We ran DFT (PBEsol) on Mg2Ag3In [P-3m1] and found that its incompressibility is 80 GPa.
We ran DFT (PBEsol) on Sc4GeAs2Se [P2/m] and found that its incompressibility is 89 GPa.
We ran DFT (PBEsol) on MgY2MnB [P4/mmm] and found that its incompressibility is 70 GPa.
When Ta3WRu2 [Imma] is calculated with PET-OMAD-S (machine-learned potential), the incompressibility is 251 GPa.
We ran MACE-MPA-0 (machine-learned potential) on Zr4CoNi [Cmme] and found that its incompressibility is 122 GPa.
We ran PET-OMat-S (machine-learned potential) on Ru4Ir3RhCo6 [Pm] and found that its incompressibility is 226 GPa.
When Ti5CuNi2 [I4/mmm] is calculated with MACE-MPA-0 (machine-learned potential), the incompressibility is 129 GPa.
We ran PET-OMat-S+D3(BJ) (machine-learned potential) on ordered Li0.5Na0.5PbBr2Cl [P1] and found that its incompressibility is 20 GPa.
When K2TeI2Br2 [Fmmm] is calculated with PET-MAD-S 1.6 (machine-learned potential), the incompressibility is 11 GPa.
We ran DFT (PBEsol) on PdPtNi4B2 [Amm2] and found that its incompressibility is 243 GPa.
When Cd2BiSbAs2O10 [P1] is calculated with MACE-MPA-0 (machine-learned potential), the incompressibility is 41 GPa.
When Mg2RhAu [P4/mmm] is calculated with MACE-MPA-0 (machine-learned potential), the incompressibility is 88 GPa.
When Pb6S2TeSe3 [Cm] is calculated with DFT (PBEsol), the incompressibility is 54 GPa.
We ran PET-OMAD-S+D3(BJ) (machine-learned potential) on ordered InSe0.75S0.25 [P2/m] and found that its incompressibility is 36 GPa.
We ran MACE-MPA-0 (machine-learned potential) on Sr2ZnP2 [Ibam] and found that its incompressibility is 50 GPa.
When ordered Mg0.25Zn0.25Hg0.5S0.25Te0.75 [Amm2] is calculated with DFT (PBEsol), the incompressibility is 44 GPa.
When WMo2Ga [P42/mmc] is calculated with DFT (PBEsol), the incompressibility is 258 GPa.
When CoNiCu3 [Cm] is calculated with DFT (r2SCAN), the incompressibility is 182 GPa.
When BaRuAs [P4/nmm] is calculated with DFT (r2SCAN), the incompressibility is 32 GPa.
When VNi3 [Pmmn] is calculated with PET-OMat-S (machine-learned potential), the incompressibility is 204 GPa.
When Re3CdGe2 [P6/mmm] is calculated with DFT (PBEsol), the incompressibility is 198 GPa.
When Ti4CoIr3As4 [P-43m] is calculated with hybrid DFT (HSE06), the incompressibility is 193 GPa.
We ran DFT (PBEsol) on MnFe2Ni3 [P4/mmm] and found that its incompressibility is 216 GPa.
We ran PET-OMAD-S (machine-learned potential) on Sn6Se5 [C2/m] and found that its incompressibility is 36 GPa.
When yttrium monosilicide [Cmcm] is calculated with DFT (r2SCAN), the incompressibility is 89 GPa.
When MgBeSn2P4 [I-4] is calculated with DFT (r2SCAN), the incompressibility is 71 GPa.
We ran DFT (PBEsol) on BaGeP2 [I-42d] and found that its incompressibility is 51 GPa.
When Y2ScZn [P4mm] is calculated with PET-OMAD-S (machine-learned potential), the incompressibility is 48 GPa.
We ran DFT (r2SCAN) on ordered CdGeP0.5As1.5 [C2] and found that its incompressibility is 65 GPa.
When Na2TaBiO6 [R3] is calculated with MACE-MPA-0 (machine-learned potential), the incompressibility is 114 GPa.
We ran DFT (PBEsol) on RhCoNiAl3 [P3m1] and found that its incompressibility is 188 GPa.
When ordered Si0.5Ge0.4Sn0.1 [C2] is calculated with DFT (PBEsol), the incompressibility is 77 GPa.